DFT results

r²SCAN on HSE06 geometries run on wurtzite AlN (space group P6_3mc), Ti_Al-Be_Al associate, charge +1, spin 1/2, about Cs symmetry, nucleus: N with 4 Al at 1.89 Å, 2.89 Å from the atom with the most spin finished: ¹⁴N NQCC = 0.26 MHz, N↑ − N↓ in the atom's Voronoi cell = 0.050 electrons